Relaxed structures from a DFT study of Si2H6 adsorbed on fluorinated anatase TiO2(101), with 5.2 terminal F and 5.2 bridging F per nm²

They can include metastable forms and reference structures, such as a clean host or a free molecule. Learned potentials proposed many of the starting structures, and made any amorphous part.

A slab (F24H6O84Si2Ti48), relaxed in r2SCAN+rVV10 with the first 42 atoms held:
164
Lattice="11.3252 0 0 0 10.2475 0 0 0 36" pbc="T T F"
F 3.767 3.546 5.002
F 7.538 3.544 5.002
F 11.314 3.545 5
F 1.879 8.669 5.002
F 5.65 8.667 5.001
F 9.429 8.669 5.001
F 3.764 1.224 6.089
F 7.542 1.224 6.09
F 11.317 1.224 6.089
F 1.877 6.347 6.089
F 5.652 6.347 6.089
F 9.429 6.348 6.089
Ti 3.766 3.128 6.697
Ti 7.542 3.128 6.697
Ti 11.317 3.127 6.695
Ti 1.878 8.25 6.697
Ti 5.652 8.25 6.696
Ti 9.428 8.251 6.696
O 1.878 3.411 6.979
O 5.653 3.412 6.982
O 9.428 3.411 6.98
O 3.765 8.535 6.982
O 7.541 8.535 6.98
O 11.316 8.536 6.98
O 3.765 4.921 7.495
O 7.541 4.921 7.494
O 11.316 4.92 7.494
O 1.878 10.044 7.495
O 5.653 10.044 7.493
O 9.428 10.045 7.494
Ti 3.766 0.142 7.724
Ti 7.541 0.141 7.724
Ti 11.317 0.142 7.724
Ti 1.879 5.265 7.725
Ti 5.654 5.265 7.725
Ti 9.43 5.266 7.725
O 3.767 1.957 8.402
O 7.542 1.957 8.403
O 11.316 1.958 8.403
O 1.879 7.081 8.402
O 5.655 7.081 8.403
O 9.43 7.081 8.403
O 1.878 4.925 9.568
O 5.653 4.925 9.568
O 9.429 4.925 9.568
O 3.767 10.049 9.568
O 7.54 10.048 9.567
O 11.316 10.049 9.567
Ti 3.767 1.676 10.265
Ti 7.542 1.676 10.264
Ti 11.316 1.676 10.264
Ti 1.879 6.8 10.265
Ti 5.654 6.8 10.265
Ti 9.429 6.8 10.265
O 1.879 2.019 10.468
O 5.654 2.019 10.469
O 9.429 2.019 10.469
O 3.766 7.143 10.468
O 7.542 7.143 10.468
O 11.317 7.143 10.469
O 3.766 3.508 11.026
O 7.541 3.509 11.025
O 11.316 3.509 11.025
O 1.879 8.633 11.025
O 5.654 8.632 11.026
O 9.429 8.633 11.025
Ti 1.879 3.855 11.222
Ti 5.654 3.855 11.222
Ti 9.429 3.855 11.222
Ti 3.767 8.979 11.222
Ti 7.542 8.979 11.221
Ti 11.317 8.979 11.222
O 3.766 0.588 11.908
O 7.541 0.589 11.907
O 11.317 0.589 11.907
O 1.88 5.713 11.907
O 5.654 5.713 11.908
O 9.429 5.713 11.907
O 1.878 3.556 13.096
O 5.654 3.556 13.095
O 9.429 3.555 13.095
O 3.767 8.678 13.096
O 7.541 8.679 13.095
O 11.317 8.679 13.095
Ti 3.766 0.285 13.775
Ti 7.541 0.287 13.775
Ti 11.316 0.286 13.775
Ti 1.879 5.41 13.775
Ti 5.654 5.411 13.775
Ti 9.43 5.41 13.775
O 1.879 0.633 13.978
O 5.654 0.633 13.977
O 9.429 0.635 13.976
O 3.767 5.759 13.978
O 7.541 5.758 13.977
O 11.317 5.758 13.978
O 3.766 2.122 14.534
O 7.541 2.121 14.54
O 11.317 2.122 14.54
O 1.88 7.246 14.539
O 5.654 7.246 14.54
O 9.43 7.245 14.538
Ti 1.88 2.458 14.748
Ti 5.653 2.458 14.749
Ti 9.429 2.46 14.749
Ti 7.542 7.584 14.748
Ti 11.317 7.583 14.75
Ti 3.767 7.583 14.752
O 1.882 4.347 15.432
O 5.651 4.346 15.431
O 9.429 4.347 15.429
O 3.765 9.47 15.433
O 7.542 9.471 15.429
O 11.315 9.47 15.43
O 1.887 2.189 16.61
O 5.646 2.188 16.608
O 9.429 2.192 16.609
O 3.766 7.313 16.614
O 7.542 7.315 16.608
O 11.32 7.314 16.609
Ti 1.878 4.029 17.261
Ti 5.654 4.034 17.262
Ti 9.43 4.035 17.261
Ti 3.764 9.154 17.265
Ti 7.542 9.161 17.262
Ti 11.316 9.158 17.262
O 3.765 4.356 17.528
O 7.542 4.368 17.508
O 11.317 4.371 17.506
O 1.879 9.49 17.513
O 5.652 9.492 17.511
O 9.429 9.488 17.515
O 3.765 0.754 18.047
O 7.542 0.756 18.024
O 11.315 0.755 18.028
O 1.882 5.877 18.04
O 5.653 5.877 18.031
O 9.43 5.881 18.027
Ti 1.877 1.032 18.336
Ti 5.653 1.034 18.326
Ti 9.429 1.036 18.328
Ti 3.764 6.154 18.337
Ti 7.541 6.16 18.32
Ti 11.316 6.158 18.328
F 1.837 2.933 18.908
F 5.681 2.937 18.904
F 9.432 2.94 18.907
F 3.766 8.059 18.913
F 7.536 8.066 18.905
F 11.318 8.062 18.909
F 1.857 0.592 20.025
F 5.673 0.603 20.02
F 9.425 0.612 20.021
F 3.781 5.731 20.031
F 7.552 5.745 20.015
F 11.311 5.731 20.02
H 3.666 2.759 20.752
H 7.212 2.829 21.37
Si 4.131 2.53 22.144
H 6.277 4.848 22.307
H 4.073 1.075 22.427
Si 6.297 3.368 22.41
H 3.198 3.235 23.06
H 6.828 2.992 23.745

A slab (F24H6O84Si2Ti48), relaxed in r2SCAN+rVV10 with the first 42 atoms held:
164
Lattice="11.3252 0 0 0 10.2475 0 0 0 36" pbc="T T F"
F 3.767 3.546 5.002
F 7.538 3.544 5.002
F 11.314 3.545 5
F 1.879 8.669 5.002
F 5.65 8.667 5.001
F 9.429 8.669 5.001
F 3.764 1.224 6.089
F 7.542 1.224 6.09
F 11.317 1.224 6.089
F 1.877 6.347 6.089
F 5.652 6.347 6.089
F 9.429 6.348 6.089
Ti 3.766 3.128 6.697
Ti 7.542 3.128 6.697
Ti 11.317 3.127 6.695
Ti 1.878 8.25 6.697
Ti 5.652 8.25 6.696
Ti 9.428 8.251 6.696
O 1.878 3.411 6.979
O 5.653 3.412 6.982
O 9.428 3.411 6.98
O 3.765 8.535 6.982
O 7.541 8.535 6.98
O 11.316 8.536 6.98
O 3.765 4.921 7.495
O 7.541 4.921 7.494
O 11.316 4.92 7.494
O 1.878 10.044 7.495
O 5.653 10.044 7.493
O 9.428 10.045 7.494
Ti 3.766 0.142 7.724
Ti 7.541 0.141 7.724
Ti 11.317 0.142 7.724
Ti 1.879 5.265 7.725
Ti 5.654 5.265 7.725
Ti 9.43 5.266 7.725
O 3.767 1.957 8.402
O 7.542 1.957 8.403
O 11.316 1.958 8.403
O 1.879 7.081 8.402
O 5.655 7.081 8.403
O 9.43 7.081 8.403
O 1.878 4.925 9.568
O 5.654 4.925 9.568
O 9.429 4.925 9.568
O 3.766 10.049 9.567
O 7.541 10.048 9.567
O 11.316 10.049 9.567
Ti 3.766 1.676 10.265
Ti 7.542 1.676 10.264
Ti 11.316 1.676 10.264
Ti 1.879 6.8 10.265
Ti 5.654 6.8 10.265
Ti 9.429 6.8 10.265
O 1.879 2.019 10.468
O 5.654 2.019 10.468
O 9.429 2.019 10.469
O 3.766 7.143 10.467
O 7.542 7.143 10.468
O 11.317 7.143 10.468
O 3.766 3.509 11.024
O 7.542 3.509 11.024
O 11.316 3.509 11.025
O 1.879 8.633 11.025
O 5.654 8.632 11.025
O 9.429 8.633 11.025
Ti 1.879 3.854 11.221
Ti 5.654 3.854 11.221
Ti 9.429 3.854 11.222
Ti 3.767 8.979 11.221
Ti 7.542 8.979 11.222
Ti 11.316 8.979 11.222
O 3.766 0.589 11.906
O 7.542 0.589 11.907
O 11.316 0.588 11.907
O 1.879 5.713 11.907
O 5.654 5.712 11.906
O 9.43 5.713 11.907
O 1.88 3.556 13.094
O 5.654 3.555 13.094
O 9.428 3.555 13.095
O 3.766 8.679 13.094
O 7.542 8.679 13.095
O 11.317 8.678 13.096
Ti 3.767 0.287 13.774
Ti 7.542 0.286 13.775
Ti 11.316 0.285 13.775
Ti 1.879 5.411 13.774
Ti 5.654 5.41 13.774
Ti 9.43 5.41 13.775
O 1.879 0.633 13.977
O 5.654 0.635 13.976
O 9.429 0.633 13.978
O 3.766 5.758 13.976
O 7.542 5.758 13.977
O 11.317 5.758 13.977
O 3.766 2.122 14.538
O 7.542 2.121 14.539
O 11.317 2.122 14.533
O 1.879 7.245 14.539
O 5.654 7.245 14.538
O 9.43 7.245 14.539
Ti 1.878 2.458 14.747
Ti 5.654 2.459 14.748
Ti 9.43 2.458 14.75
Ti 3.767 7.584 14.746
Ti 7.542 7.583 14.749
Ti 11.317 7.583 14.751
O 1.877 4.346 15.43
O 5.654 4.347 15.428
O 9.431 4.346 15.431
O 3.768 9.471 15.428
O 7.54 9.47 15.43
O 11.315 9.47 15.432
O 1.872 2.188 16.607
O 5.654 2.192 16.608
O 9.437 2.189 16.609
O 3.767 7.315 16.608
O 7.544 7.314 16.609
O 11.316 7.313 16.613
Ti 1.88 4.034 17.26
Ti 5.655 4.034 17.26
Ti 9.429 4.031 17.262
Ti 3.767 9.159 17.26
Ti 7.541 9.158 17.261
Ti 11.315 9.155 17.264
O 3.768 4.368 17.507
O 7.542 4.37 17.505
O 11.316 4.357 17.526
O 1.878 9.492 17.509
O 5.654 9.488 17.514
O 9.429 9.489 17.513
O 3.768 0.756 18.025
O 7.54 0.755 18.027
O 11.315 0.754 18.044
O 1.878 5.877 18.03
O 5.655 5.881 18.027
O 9.432 5.876 18.037
Ti 1.879 1.034 18.324
Ti 5.654 1.036 18.328
Ti 9.428 1.032 18.334
Ti 3.768 6.16 18.319
Ti 7.542 6.158 18.326
Ti 11.317 6.154 18.334
F 1.906 2.938 18.903
F 5.657 2.94 18.906
F 9.39 2.934 18.906
F 3.761 8.065 18.905
F 7.542 8.062 18.908
F 11.318 8.059 18.912
F 1.895 0.601 20.018
F 5.651 0.613 20.02
F 9.41 0.596 20.024
F 0.004 5.732 20.029
F 3.776 5.743 20.014
F 7.538 5.732 20.019
H 11.225 2.78 20.769
H 3.458 2.8 21.342
Si 0.378 2.535 22.153
H 2.563 4.813 22.327
H 0.293 1.08 22.429
Si 2.562 3.331 22.403
H 10.797 3.254 23.084
H 3.105 2.923 23.723

A slab (F24H6O84Si2Ti48), relaxed in r2SCAN+rVV10 with the first 42 atoms held:
164
Lattice="11.3252 0 0 0 10.2475 0 0 0 36" pbc="T T F"
F 3.767 3.546 5.002
F 7.538 3.544 5.002
F 11.314 3.545 5
F 1.879 8.669 5.002
F 5.65 8.667 5.001
F 9.429 8.669 5.001
F 3.764 1.224 6.089
F 7.542 1.224 6.09
F 11.317 1.224 6.089
F 1.877 6.347 6.089
F 5.652 6.347 6.089
F 9.429 6.348 6.089
Ti 3.766 3.128 6.697
Ti 7.542 3.128 6.697
Ti 11.317 3.127 6.695
Ti 1.878 8.25 6.697
Ti 5.652 8.25 6.696
Ti 9.428 8.251 6.696
O 1.878 3.411 6.979
O 5.653 3.412 6.982
O 9.428 3.411 6.98
O 3.765 8.535 6.982
O 7.541 8.535 6.98
O 11.316 8.536 6.98
O 3.765 4.921 7.495
O 7.541 4.921 7.494
O 11.316 4.92 7.494
O 1.878 10.044 7.495
O 5.653 10.044 7.493
O 9.428 10.045 7.494
Ti 3.766 0.142 7.724
Ti 7.541 0.141 7.724
Ti 11.317 0.142 7.724
Ti 1.879 5.265 7.725
Ti 5.654 5.265 7.725
Ti 9.43 5.266 7.725
O 3.767 1.957 8.402
O 7.542 1.957 8.403
O 11.316 1.958 8.403
O 1.879 7.081 8.402
O 5.655 7.081 8.403
O 9.43 7.081 8.403
O 1.878 4.925 9.568
O 5.653 4.925 9.568
O 9.429 4.925 9.568
O 3.766 10.049 9.567
O 7.54 10.048 9.567
O 11.316 10.049 9.567
Ti 3.766 1.676 10.265
Ti 7.541 1.676 10.264
Ti 11.316 1.676 10.264
Ti 1.878 6.8 10.265
Ti 5.654 6.8 10.265
Ti 9.429 6.8 10.265
O 1.879 2.019 10.468
O 5.654 2.019 10.468
O 9.429 2.019 10.469
O 3.766 7.143 10.468
O 7.542 7.143 10.468
O 11.316 7.143 10.468
O 3.766 3.509 11.024
O 7.541 3.509 11.024
O 11.316 3.509 11.025
O 1.878 8.633 11.025
O 5.654 8.632 11.025
O 9.429 8.633 11.025
Ti 1.879 3.855 11.222
Ti 5.654 3.854 11.221
Ti 9.429 3.854 11.221
Ti 3.766 8.979 11.221
Ti 7.541 8.979 11.221
Ti 11.316 8.979 11.222
O 3.766 0.589 11.907
O 7.542 0.589 11.906
O 11.317 0.588 11.907
O 1.878 5.713 11.907
O 5.654 5.712 11.906
O 9.43 5.713 11.907
O 1.879 3.556 13.095
O 5.654 3.555 13.094
O 9.428 3.556 13.095
O 3.766 8.679 13.095
O 7.541 8.679 13.094
O 11.316 8.678 13.096
Ti 3.766 0.286 13.775
Ti 7.541 0.287 13.774
Ti 11.317 0.285 13.775
Ti 1.878 5.41 13.775
Ti 5.653 5.411 13.774
Ti 9.429 5.41 13.774
O 1.879 0.633 13.978
O 5.654 0.635 13.976
O 9.429 0.633 13.977
O 3.766 5.758 13.977
O 7.542 5.758 13.976
O 11.316 5.758 13.977
O 3.766 2.122 14.539
O 7.542 2.122 14.538
O 11.316 2.122 14.533
O 1.878 7.245 14.539
O 5.653 7.245 14.538
O 9.429 7.245 14.539
Ti 1.878 2.458 14.75
Ti 5.654 2.459 14.748
Ti 9.43 2.458 14.747
Ti 3.766 7.583 14.749
Ti 7.541 7.584 14.747
Ti 11.316 7.583 14.751
O 1.876 4.346 15.431
O 5.654 4.347 15.427
O 9.431 4.346 15.43
O 3.768 9.47 15.43
O 7.54 9.471 15.428
O 11.318 9.47 15.433
O 1.871 2.189 16.609
O 5.654 2.192 16.608
O 9.436 2.189 16.608
O 3.764 7.314 16.609
O 7.541 7.315 16.608
O 11.317 7.313 16.613
Ti 1.879 4.031 17.261
Ti 5.653 4.035 17.259
Ti 9.428 4.034 17.26
Ti 3.767 9.158 17.261
Ti 7.541 9.16 17.261
Ti 11.318 9.155 17.264
O 3.767 4.37 17.505
O 7.54 4.369 17.506
O 11.317 4.357 17.526
O 1.879 9.49 17.513
O 5.654 9.488 17.514
O 9.431 9.492 17.51
O 3.768 0.755 18.026
O 7.54 0.757 18.024
O 11.318 0.754 18.046
O 1.876 5.876 18.037
O 5.653 5.881 18.026
O 9.43 5.877 18.03
Ti 1.881 1.032 18.334
Ti 5.654 1.037 18.327
Ti 9.429 1.034 18.324
Ti 3.766 6.159 18.326
Ti 7.54 6.161 18.319
Ti 11.317 6.154 18.335
F 1.92 2.934 18.905
F 5.651 2.941 18.906
F 9.401 2.938 18.903
F 3.765 8.062 18.908
F 7.547 8.066 18.905
F 11.316 8.059 18.912
F 1.901 0.594 20.024
F 5.657 0.614 20.02
F 9.411 0.603 20.019
F 3.77 5.732 20.018
F 7.53 5.744 20.014
F 11.305 5.731 20.03
H 0.093 2.769 20.754
H 7.866 2.832 21.361
Si 10.949 2.541 22.145
H 8.795 4.85 22.304
H 11.016 1.087 22.431
Si 8.779 3.369 22.404
H 0.549 3.255 23.061
H 8.244 2.988 23.736

A slab (F24H6O84Si2Ti48), relaxed in r2SCAN+rVV10 with the first 42 atoms held:
164
Lattice="11.3252 0 0 0 10.2475 0 0 0 36" pbc="T T F"
F 3.767 3.546 5.002
F 7.538 3.544 5.002
F 11.314 3.545 5
F 1.879 8.669 5.002
F 5.65 8.667 5.001
F 9.429 8.669 5.001
F 3.764 1.224 6.089
F 7.542 1.224 6.09
F 11.317 1.224 6.089
F 1.877 6.347 6.089
F 5.652 6.347 6.089
F 9.429 6.348 6.089
Ti 3.766 3.128 6.697
Ti 7.542 3.128 6.697
Ti 11.317 3.127 6.695
Ti 1.878 8.25 6.697
Ti 5.652 8.25 6.696
Ti 9.428 8.251 6.696
O 1.878 3.411 6.979
O 5.653 3.412 6.982
O 9.428 3.411 6.98
O 3.765 8.535 6.982
O 7.541 8.535 6.98
O 11.316 8.536 6.98
O 3.765 4.921 7.495
O 7.541 4.921 7.494
O 11.316 4.92 7.494
O 1.878 10.044 7.495
O 5.653 10.044 7.493
O 9.428 10.045 7.494
Ti 3.766 0.142 7.724
Ti 7.541 0.141 7.724
Ti 11.317 0.142 7.724
Ti 1.879 5.265 7.725
Ti 5.654 5.265 7.725
Ti 9.43 5.266 7.725
O 3.767 1.957 8.402
O 7.542 1.957 8.403
O 11.316 1.958 8.403
O 1.879 7.081 8.402
O 5.655 7.081 8.403
O 9.43 7.081 8.403
O 1.878 4.925 9.567
O 5.653 4.925 9.568
O 9.429 4.925 9.568
O 3.767 10.049 9.567
O 7.54 10.048 9.568
O 11.316 10.049 9.567
Ti 3.766 1.676 10.265
Ti 7.541 1.675 10.264
Ti 11.316 1.676 10.264
Ti 1.879 6.8 10.265
Ti 5.654 6.8 10.265
Ti 9.429 6.8 10.265
O 1.879 2.019 10.468
O 5.654 2.019 10.468
O 9.428 2.019 10.469
O 3.766 7.143 10.468
O 7.542 7.143 10.468
O 11.316 7.143 10.468
O 3.766 3.509 11.024
O 7.541 3.509 11.025
O 11.316 3.509 11.024
O 1.879 8.633 11.024
O 5.654 8.632 11.025
O 9.429 8.633 11.025
Ti 1.879 3.854 11.221
Ti 5.654 3.855 11.221
Ti 9.429 3.855 11.222
Ti 3.767 8.979 11.221
Ti 7.541 8.979 11.222
Ti 11.316 8.979 11.221
O 3.766 0.589 11.907
O 7.541 0.588 11.907
O 11.316 0.589 11.907
O 1.879 5.713 11.906
O 5.655 5.713 11.907
O 9.428 5.713 11.907
O 1.878 3.555 13.093
O 5.653 3.556 13.095
O 9.429 3.555 13.095
O 3.766 8.679 13.094
O 7.541 8.678 13.096
O 11.316 8.679 13.094
Ti 3.766 0.286 13.774
Ti 7.541 0.285 13.775
Ti 11.316 0.286 13.774
Ti 1.879 5.411 13.774
Ti 5.654 5.41 13.775
Ti 9.428 5.41 13.775
O 1.879 0.635 13.976
O 5.654 0.633 13.977
O 9.429 0.633 13.977
O 3.767 5.758 13.976
O 7.541 5.759 13.978
O 11.316 5.758 13.976
O 3.767 2.121 14.539
O 7.541 2.122 14.532
O 11.315 2.121 14.539
O 1.879 7.245 14.537
O 5.654 7.245 14.539
O 9.428 7.245 14.539
Ti 1.878 2.46 14.746
Ti 5.655 2.459 14.747
Ti 9.428 2.458 14.748
Ti 3.767 7.582 14.748
Ti 11.316 7.582 14.748
Ti 7.541 7.583 14.751
O 1.879 4.348 15.427
O 5.656 4.346 15.431
O 9.427 4.346 15.431
O 3.765 9.469 15.429
O 7.541 9.471 15.433
O 11.317 9.469 15.429
O 1.878 2.194 16.607
O 5.663 2.188 16.608
O 9.418 2.188 16.608
O 3.766 7.313 16.608
O 7.542 7.314 16.613
O 11.316 7.313 16.609
Ti 1.879 4.036 17.259
Ti 5.654 4.034 17.262
Ti 9.429 4.034 17.262
Ti 3.765 9.156 17.26
Ti 7.541 9.154 17.265
Ti 11.317 9.156 17.26
O 3.765 4.37 17.505
O 7.542 4.356 17.528
O 11.318 4.372 17.505
O 1.878 9.484 17.514
O 5.654 9.491 17.51
O 9.428 9.491 17.511
O 3.763 0.756 18.017
O 11.319 0.755 18.018
O 1.879 5.881 18.035
O 5.656 5.877 18.031
O 9.427 5.877 18.033
O 7.541 0.752 18.052
Ti 1.879 1.036 18.322
Ti 5.651 1.035 18.322
Ti 9.431 1.034 18.324
Ti 3.767 6.158 18.327
Ti 7.541 6.155 18.336
Ti 11.316 6.159 18.327
F 1.878 2.94 18.904
F 5.618 2.936 18.904
F 9.469 2.936 18.904
F 3.771 8.062 18.907
F 7.541 8.06 18.912
F 11.312 8.062 18.908
F 1.879 0.615 20.015
F 5.616 0.604 20.016
F 9.464 0.604 20.019
F 3.771 5.732 20.019
F 7.538 5.737 20.03
F 11.314 5.732 20.02
H 7.645 2.731 20.789
H 7.418 9.509 21.764
Si 7.189 2.424 22.169
H 5.714 2.59 22.215
Si 7.82 0.258 22.789
H 9.29 0.186 22.976
H 7.808 3.416 23.085
H 7.165 10.15 24.075

A slab (F24H6O84Si2Ti48), relaxed in r2SCAN+rVV10 with the first 42 atoms held:
164
Lattice="11.3252 0 0 0 10.2475 0 0 0 36" pbc="T T F"
F 3.767 3.546 5.002
F 7.538 3.544 5.002
F 11.314 3.545 5
F 1.879 8.669 5.002
F 5.65 8.667 5.001
F 9.429 8.669 5.001
F 3.764 1.224 6.089
F 7.542 1.224 6.09
F 11.317 1.224 6.089
F 1.877 6.347 6.089
F 5.652 6.347 6.089
F 9.429 6.348 6.089
Ti 3.766 3.128 6.697
Ti 7.542 3.128 6.697
Ti 11.317 3.127 6.695
Ti 1.878 8.25 6.697
Ti 5.652 8.25 6.696
Ti 9.428 8.251 6.696
O 1.878 3.411 6.979
O 5.653 3.412 6.982
O 9.428 3.411 6.98
O 3.765 8.535 6.982
O 7.541 8.535 6.98
O 11.316 8.536 6.98
O 3.765 4.921 7.495
O 7.541 4.921 7.494
O 11.316 4.92 7.494
O 1.878 10.044 7.495
O 5.653 10.044 7.493
O 9.428 10.045 7.494
Ti 3.766 0.142 7.724
Ti 7.541 0.141 7.724
Ti 11.317 0.142 7.724
Ti 1.879 5.265 7.725
Ti 5.654 5.265 7.725
Ti 9.43 5.266 7.725
O 3.767 1.957 8.402
O 7.542 1.957 8.403
O 11.316 1.958 8.403
O 1.879 7.081 8.402
O 5.655 7.081 8.403
O 9.43 7.081 8.403
O 1.879 4.924 9.572
O 5.654 4.923 9.575
O 9.428 4.924 9.573
O 3.767 10.044 9.574
O 7.54 10.043 9.574
O 11.316 10.044 9.573
Ti 3.77 1.672 10.267
Ti 7.539 1.672 10.267
Ti 11.316 1.673 10.267
Ti 1.88 6.809 10.269
Ti 5.654 6.796 10.268
Ti 9.427 6.808 10.27
O 1.879 2.022 10.462
O 5.654 2.021 10.463
O 9.428 2.022 10.464
O 3.768 7.147 10.463
O 7.54 7.147 10.463
O 11.316 7.149 10.461
O 3.767 3.502 11.045
O 7.541 3.502 11.047
O 11.316 3.503 11.045
O 1.879 8.627 11.052
O 5.654 8.626 11.053
O 9.428 8.627 11.052
Ti 1.88 3.859 11.182
Ti 5.654 3.856 11.209
Ti 9.427 3.86 11.185
Ti 3.77 8.982 11.212
Ti 7.538 8.982 11.212
Ti 11.316 8.981 11.206
O 3.772 0.584 11.917
O 7.537 0.583 11.918
O 11.316 0.583 11.914
O 1.878 5.715 11.916
O 5.655 5.708 11.921
O 9.428 5.715 11.919
O 1.884 3.549 13.096
O 5.653 3.541 13.116
O 9.425 3.549 13.099
O 3.768 8.664 13.119
O 7.54 8.663 13.121
O 11.315 8.662 13.117
Ti 3.774 0.266 13.778
Ti 7.535 0.267 13.779
Ti 11.316 0.266 13.775
Ti 1.882 5.419 13.772
Ti 5.654 5.391 13.78
Ti 9.425 5.416 13.776
O 1.881 0.627 13.963
O 5.654 0.625 13.982
O 9.428 0.624 13.967
O 3.768 5.757 13.98
O 7.54 5.757 13.985
O 11.316 5.759 13.981
O 3.767 2.102 14.583
O 7.542 2.103 14.576
O 11.316 2.108 14.55
Ti 1.88 2.459 14.638
Ti 9.428 2.459 14.643
O 1.88 7.228 14.585
O 5.654 7.228 14.588
O 9.427 7.228 14.589
Ti 5.655 2.451 14.724
Ti 3.773 7.58 14.736
Ti 7.534 7.581 14.737
Ti 11.316 7.581 14.728
O 1.88 4.322 15.446
O 5.653 4.326 15.459
O 9.426 4.317 15.453
O 3.769 9.462 15.461
O 7.536 9.466 15.465
O 11.322 9.467 15.462
O 1.851 2.128 16.603
O 9.441 2.12 16.61
O 5.668 2.154 16.66
O 3.774 7.296 16.654
O 7.533 7.3 16.661
O 11.315 7.295 16.653
Ti 5.654 3.979 17.267
Ti 9.422 4.042 17.263
Ti 1.882 4.052 17.252
Ti 3.778 9.116 17.27
Ti 7.534 9.115 17.273
Ti 11.315 9.1 17.268
O 3.767 4.338 17.526
O 7.54 4.34 17.531
O 11.314 4.327 17.527
O 1.876 9.481 17.513
O 5.657 9.483 17.538
O 9.433 9.489 17.497
O 1.874 5.841 18.032
O 9.432 5.836 18.043
O 3.751 0.728 18.116
Ti 1.877 1.076 18.086
Ti 9.438 1.077 18.102
O 5.654 5.849 18.092
O 7.56 0.708 18.195
O 11.32 0.704 18.192
Ti 5.652 1.026 18.322
Ti 3.784 6.144 18.324
Ti 7.524 6.144 18.328
Ti 11.314 6.137 18.321
F 1.873 2.875 18.926
F 9.424 2.859 18.938
F 5.655 2.917 18.962
F 3.751 8.033 18.96
F 7.575 8.037 18.966
F 11.304 8.024 18.963
F 0 5.701 20.031
F 3.722 5.705 20.033
F 7.574 5.72 20.04
F 5.582 0.611 20.067
F 9.453 0.495 20.193
F 2.003 0.647 20.207
H 3.675 2.406 20.92
H 7.691 1.839 21.347
Si 8.435 0.579 21.495
Si 2.628 1.531 21.461
H 7.613 9.611 21.452
H 1.476 2.269 22.01
H 3.137 0.516 22.399
H 9.351 0.604 22.652
